Calculated properties

According to r²SCAN, the 91 O atoms in amorphous In-Ga-Zn oxide (In:Ga:Zn = 2:1:2) (defect-free, quenched sample 4) (remark: not checked against measurements; a learned potential made the glass) has an average initial-state O 1s XPS chemical shift from the overall mean binding energy for the 6 atoms coordinated to 1 In, 1 Ga and 1 Zn of 0.00 eV, an average initial-state O 1s XPS chemical shift from the overall mean binding energy for the 12 atoms coordinated to 1 In, 1 Ga and 2 Zn of 0.28 eV, an O 1s XPS binding energy shift from the all-O average (initial-state approximation, mean of the 6 sites bonded to 1 In and 2 Zn) of -0.48 eV and an O 1s XPS binding energy shift from the all-O average (initial-state approximation, mean of the 5 sites bonded to 1 In and 3 Zn) of -0.17 eV.
According to optB88-vdW//r2SCAN+rVV10, the reaction [C5H7O2]* + WF6 → F* + [C5H7O2]WF5 at a full inhibitor layer of acetylacetone (enol) (bound by Hacac + NH2* → C5H7O2* + NH3; 3.4 per nm²) on amorphous Si3N4 surface with 4.3 NH2 nm⁻² and 4.3 NH nm⁻² (supercell area of 1.16 nm²) (remark: not checked against measurements; its edge-sharing tetrahedra may be unusually reactive; one patch of a glass that a learned potential made; the slab has a lower form) has a reaction energy from the separated reactants to the adsorbed products of -0.70 eV and an overall reaction energy, separated reactants to separated products of 0.02 eV.
At the B3LYP-D4/C-PCM with no outer waters level, the solute NH2OH in liquid H2O (singlet, protonated at O on N; ligand, in any protonation state: hydroxylamine) shows a length of the O–H bond to the most positive H atom of 0.969 angstrom and a zero-point vibrational energy (ZPVE) of 104.1 kJ mol⁻¹.
At the B3LYP-D4/C-PCM level, the second transition state in the aqueous cleavage of the Si-Si bond of SiH(OH)-SiH2 in the ring SiH(OH)(SiH2)3 (a cluster model of amorphous silicon) by HF2⁻ (3 further explicit waters, etchant at 1 mol/L, associative path; at this point: Si-Si breaks) shows a distance between the central Si and the leaving Si of 3.040 angstrom and an imaginary frequency magnitude of 93 cm-1.
At the r²SCAN level, interstitial zirconium (Zr_{i}) in monoclinic ZrO2 (in the q = +4 charge state) (remark: such values missed their lab check, which had only other elements) shows an initial-state shift in Zr 3d core-electron binding energy (ΔCEBE) from its perfect-crystal value, for a single atom 0.0 Å from the defect center of 0.52 eV, an initial-state shift in Zr 3d core-electron binding energy (ΔCEBE) from its perfect-crystal value, for a single atom 2.7 Å from the defect center of 0.79 eV, a Zr 3d binding energy shift from the defect-free crystal in the initial-state approximation, for one atom 3.0 Å from the defect centre (lower value of 2 site types at this distance) of 0.62 eV, an initial-state ΔE_B(Zr 3d) w.r.t. perfect crystal (avg. of 2 atoms at r = 3.0 Å from defect center, higher-valued of 2 site types at this r) of 0.75 eV, an initial-state shift in Zr 3d core-electron binding energy (ΔCEBE) from its perfect-crystal value, for a single atom 3.2 Å from the defect center of 0.56 eV and an initial-state shift in Zr 3d core-electron binding energy (ΔCEBE) from its perfect-crystal value, for a single atom 3.3 Å from the defect center of 0.83 eV.
According to HSE06 on r2SCAN geometries, an In atom (neighbours O at 2.11, 2.15, 2.16, 2.16 and 2.26 Å; nearest metal Zn at 3.06 Å; 4.22 Å from the defect) at interstitial H (charge 0; as H on metal; nearest metals Zn at 1.8 Å, Zn at 1.8 Å, Zn at 2.4 Å, Zn at 3.0 Å and Zn at 3.1 Å) in amorphous ternary oxide containing indium and zinc in a mole ratio of 1 to 3 (remark: a learned potential made the glass; the structure isn't a minimum in HSE06; this method's Ga and In couplings were 30 to 70% too small in two measured radicals; the isotropic part lacks core polarization; this form is never the stable one in HSE06) has a Fermi contact term for ¹¹⁵In of -51.2 MHz, a ¹¹⁵In hyperfine coupling tensor principal component (smallest in magnitude) of -48.1 MHz, an intermediate-magnitude principal value of the ¹¹⁵In hyperfine tensor of -52.6 MHz and a largest-magnitude principal value of the ¹¹⁵In hyperfine tensor of -52.9 MHz.
According to B2GP-PLYP-D3(BJ)//ωB97X-D3(BJ), the gas-phase dissociative ionization e⁻ + GeHMe3 → GeHMe2 + CH3⁺ + 2 e⁻ (remark: not checked against measurements) has a thermochemical threshold at 0 K of 13.13 eV.
According to r2SCAN-D4/SMD//B3LYP-D4, aqueous-phase scission of the silicon–oxygen bond in Si(OH)3-OSi(OH)3 (a molecular model for SiO2) by the HF2⁻ ion (extra explicit waters: 4, etchant: 1 M, mechanism: associative) (remark: this method missed its lab check; the change with temperature is unreliable) has a decadic logarithm of the Eyring–Polanyi rate per bond in s⁻¹ at 80 °C with etchant at 1 mol dm⁻³ of 6.2.
At the r²SCAN level, an ordered alloy with Be substituting for 1 of 8 Ga atoms in GaAs (No. 216) (neutral Ga7BeAs8 supercell, space group F-43m, uniaxial tension along [111], all other stress components relaxed) (remark: not checked against measurements; earlier instabilities weren't tested) shows a theoretical tensile strength, taken at the first true-stress peak of 12.6 GPa, an engineering tensile strain at peak stress of 13.7 % and an ideal tensile strength change (σ_alloy − σ_host)/σ_host of -4.1 %.
According to DLPNO-CCSD(T)/CBS//B3LYP-D4 plus ωB97M-V/SMD solvation, the aqueous cleavage of the Si-C bond of Si(OH)3-CH2SiH3 (a cluster model of SiC or SiCO) by HF2⁻ (3 further explicit waters, etchant at 1 mol/L, an alternative to the lowest path found, dissociative path) (remark: this method missed its lab check) has a Gibbs energy of activation at 25 °C taken as the largest increase from the reactants or any preceding minimum of 182.9 kJ mol⁻¹.
At the a collision-limit estimate on r2SCAN-D4//PBE0-D3(BJ) level, the gas-phase reaction [LaH3]2 → 2 LaH3 (remark: not checked against measurements) shows a log10 of an upper bound on the high-pressure rate constant in s⁻¹ at 200 °C of -15.2, a log10 of an upper bound on the high-pressure rate constant in s⁻¹ at 300 °C of -9.3 and a log10 of an upper bound on the high-pressure rate constant in s⁻¹ at 400 °C of -5.1.
According to HISS, V_O in amorphous Ga-Zn-O (Ga:Zn = 1:5 at. ratio) (remark: a learned potential made the glass; not checked against measurements) has a standard deviation over sites of the Fermi level at which charge states +2 and 0 have equal formation energy of 0.35 eV, a σ of ε(+2/0) over sites, after any downhill hop at each charge of 0.28 eV and a σ of ε(+2/0) over sites, both charges on the same site of 0.34 eV.
At the transition-state theory on rev-vdW-DF2//r2SCAN+rVV10 level, the reaction [C6H6N]* + Mo(PhEt)2 → [C6H6N]Mo(PhEt)* + PhEt (Mo(PhEt)2 = bis(ethylbenzene)molybdenum) at a full inhibitor layer of aniline (bound by aniline → C6H6N* + ½ H2; 4.5 per nm²) on pristine TiN(100) (1.78 nm² periodic slab, gas held at 10 Pa) (remark: not checked against measurements; a structure isn't fully relaxed; from a constrained structure, not a true saddle; the final products' energy is unknown; with estimated vibrations) shows a log10 of the net rate per site in s⁻¹ at 150 °C, ignoring competing reactions of -70.1, a log10 of the net rate per site in s⁻¹ at 250 °C, ignoring competing reactions of -57.1 and a log10 of the net rate per site in s⁻¹ at 350 °C, ignoring competing reactions of -48.2.
At the r²SCAN level, an O atom (of a hydroxyl; neighbours Zn at 1.93 Å (which has 4 O), Ga at 1.96 Å (6 O); H at 0.992 Å; 0.99 Å from the defect) at interstitial H (charge -1; as a hydroxyl; nearest metals Zn at 2.2 Å, Ga at 2.2 Å, Ga at 2.6 Å, Zn at 2.8 Å and In at 3.1 Å) in InGaZnO4 in the amorphous phase (remark: such values missed their lab check; a learned potential made the glass; metals trap two of the electrons, and in HSE06 such forms are almost never as stable as charge +1; includes a lasting rearrangement of the glass; the sign means little, as η is near 1) shows a ¹⁷O quadrupole coupling C_Q (eQV_zz/h) of -4.52 MHz and a quadrupolar asymmetry parameter η_Q of 0.94.
At the transition-state theory on r2SCAN+rVV10 level, the reaction Mo(CO)6 → Mo(CO)5* + CO* at a full inhibitor layer of butylphosphonic acid (bound by BuPO3H2 → PC4H10O3* + ½ H2; 5.9 per nm²) on clean molybdenum (110) surface (1.54 nm² periodic slab, gas held at 10 Pa) (remark: not checked against measurements; a surface atom is drawn up, over an unknown barrier; from a constrained structure, not a true saddle; the final products' energy is unknown; the inhibitors move aside, over an unknown barrier; with estimated vibrations) shows a log10 of the net rate per site in s⁻¹ at 150 °C, ignoring competing reactions of -89.3, a log10 of the net rate per site in s⁻¹ at 250 °C, ignoring competing reactions of -72.9 and a log10 of the net rate per site in s⁻¹ at 350 °C, ignoring competing reactions of -61.8.
At the GGA-PBEsol level, HfO2 + 3.12 at.% Gd + 3.12 at.% Ta (cation basis), orthorhombic Pbca, antipolar (fully relaxed, single Hf30GdTaO64 SQS) (remark: not checked against measurements) shows a pseudocubic lattice parameter, shortest axis of 4.999 angstrom, a b_pc (a_pc ≤ b_pc ≤ c_pc) of 5.054 angstrom and a max(a_pc, b_pc, c_pc) of 5.223 angstrom.
According to r2SCAN + Landauer transport, Ti at the Σ3 (112)[1-10] symmetric tilt grain boundary in fcc Cu (substituting for Cu, 3.19 solute atoms per nm²) (remark: this method missed its lab check on pure metals' clean boundaries; may not be converged) has a solute-induced increase in specific grain boundary resistance of 0.377 fΩ m², a specific resistance (resistance × area) of 0.482 fΩ m², an electron reflection coefficient R (mean) of 35.2 % and an areal Landauer conductance of 0.7303 ×10¹⁵ S/m².
According to r2SCAN+rVV10, an isolated AlN(11-20) slab of 8 cation planes built from the P6_3mc wurtzite phase (bare surfaces) (remark: not checked against measurements) has a separation of cation layers 1 and 2 (layer 1 outermost, mean of the two faces) of 1.318 angstrom, a separation of cation layers 2 and 3 (layer 1 outermost, mean of the two faces) of 1.611 angstrom, a separation of cation layers 3 and 4 (layer 1 outermost, mean of the two faces) of 1.534 angstrom and a separation of cation layers 4 and 5 (layer 1 outermost, mean of the two faces) of 1.561 angstrom.
At the r2SCAN+rVV10//rev-vdW-DF2 level, IrO3 adsorbed on Ir(111) (remark: the same calculation in rev-vdW-DF2 missed its lab check on binding energies) shows a harmonic free energy of adsorption at 10 Pa and 200 °C of -2.19 eV, a harmonic free energy of adsorption at 10 Pa and 300 °C of -1.91 eV and a harmonic free energy of adsorption at 10 Pa and 400 °C of -1.63 eV.
At the r2SCAN-D4//ωB97X-D3(BJ) level, the gas-phase electron-impact dissociative ionization e + RuClBr3 → RuClBr2⁺ + Br + 2e (remark: not checked against measurements; a ground state's spin is unsure) shows a thermochemical threshold at 0 K of 11.13 eV.
At the RPBE//rev-vdW-DF2 level, the Ti(CH3)Br3* + H* -> TiBr3* + CH4* step on the Al-terminated Al3Ti(110) slab (remark: this method puts whole depositions too far uphill; the program warned about an electronic state) shows a ΔE_rxn (species adsorbed separately) of -0.72 eV.
According to r2SCAN ΔSCF on r2SCAN+rVV10 geometries, a C atom (bonded to H, C and N; one of 2 alike) of intact adsorbed 1,3-dimethylimidazol-2-ylidene on dimerized Si(100) (2×1) with a monolayer of Cl, one on each dimer atom (surface coverage 0.85 nm⁻²) (remark: not checked against measurements; a bond of the surface opens) has an initial-state part of the C 1s shift (relative to C bonded to H, C and N in gaseous IMe) of 2.51 eV.
At the HSE06+D3(BJ)//r2SCAN+rVV10 level, a 4-atom Ta cluster on a single sheet of h-BN (unreacted adsorbed state) (remark: the same calculation in r2SCAN+rVV10 missed its lab check) shows an energy of the heaped or upright form less the flat-lying form of 0.09 eV.
At the GGA-PBEsol level, Hf0.5Zr0.5O2:Gd (Pca2₁, 12.5% cation-site substitution, 3.12% of O sites vacant for charge balance) (biaxially strained (0%) (001) film, one Hf14Zr14Gd4O62 special quasi-random supercell, monodomain state, direction 1 the long axis and direction 3 the polar axis, with P measured from fluorite) (remark: not checked against measurements) shows a C11 of 318 GPa, a C22 of 361 GPa, a C33 of 364 GPa, a C23 of 129 GPa, a C13 of 114 GPa and a C12 of 139 GPa.
According to RPBE at r2SCAN's lattice, O on C's site next to interstitial H in 4H-SiC (P63mc) (4H polytype, charge +1, C1 symmetry, local vibrational mode: the highest of 4, mainly a stretch of Si-H) (remark: the structure may be metastable in r2SCAN; rough, as the stretch pulls hard on its neighbours) has a harmonic vibrational frequency of 2081 cm-1.
At the r2SCAN+rVV10//rev-vdW-DF2 level, CH2CHCH2 adlayer on the Al/Co-terminated CoAl(110) surface (A = 0.91 nm²) (remark: not checked against measurements; the energy of spin polarization is rev-vdW-DF2's; the slab's lower magnetic state isn't used) shows an average formation energy per adsorbate with respect to CH4 and H2 gases, 4.4 adsorbates/nm² of 2.21 eV.
According to DFT-LDA, perovskite-phase RbTaO3 (stress-free, space group Pm-3m) (remark: this method missed its lab check) has a calculated VBM–CBM gap of 2.0 eV.
According to HSE06 on r2SCAN geometries, a Ga atom (bonded to 5 O at 1.85 to 2.07 Å) (the lower in coupling of 2 such) in amorphous 4:1:1 indium-gallium-zinc oxide (defect-free, melt-quenched sample 2) (remark: such values missed their lab check; a learned potential made the glass) has a ⁷¹Ga NMR quadrupolar coupling parameter C_Q of -12.7 MHz.
At the transition-state theory on PBE0-D3(BJ) level, the gas-phase reaction Ta(OEt)5 + H2 → TaH(OEt)4 + EtOH (remark: not checked against measurements; the saddle lies below the separated products) shows a log10 of the reaction frequency per molecule (s⁻¹) in 100 Pa of co-reactant at 200 °C of -7.9, a log10 of the reaction frequency per molecule (s⁻¹) in 100 Pa of co-reactant at 300 °C of -5.9 and a log10 of the reaction frequency per molecule (s⁻¹) in 100 Pa of co-reactant at 400 °C of -4.5.
According to r²SCAN, an O atom (bonded to 1 In, 2 Ga and 1 Zn; 2.53 Å from the defect) at interstitial H (charge +1; as a hydroxyl; nearest metals Ga at 2.4 Å, Ga at 2.4 Å, Zn at 2.4 Å, Ga at 2.7 Å and Zn at 2.8 Å) in amorphous 1:2:1 indium-gallium-zinc oxide (remark: such values missed their lab check; a learned potential made the glass; the sign means little, as η is near 1) has a ¹⁷O quadrupole coupling C_Q (eQV_zz/h) of -2.74 MHz and a quadrupolar asymmetry parameter η_Q of 0.97.
At the ωB97M-V//ωB97X-D3(BJ) (ωB97X-V for some structures) level, the gas-phase reaction RuO4 + SiH3NHSiH3 → RuO3(N(SiH3)2)(OH) (second reactant: a molecular model of an imide bridge; surface modeled: silicon nitride) (remark: not checked against measurements; a species has a lower, rearranged form) shows an enthalpy change of the reaction at 298 K of 111.2 kJ mol⁻¹, a Δ_rG(100 °C, 1 bar) of 173.2 kJ mol⁻¹, a Δ_rG(200 °C, 1 bar) of 189.4 kJ mol⁻¹, a Δ_rG(300 °C, 1 bar) of 205.2 kJ mol⁻¹ and a Δ_rG(400 °C, 1 bar) of 220.7 kJ mol⁻¹.
At the r2SCAN+rVV10 level, the (100) surface of rock salt (Fm-3m) MgO (bare, lowest termination found) (remark: not checked against measurements) shows a surface energy of 1.28 J/m².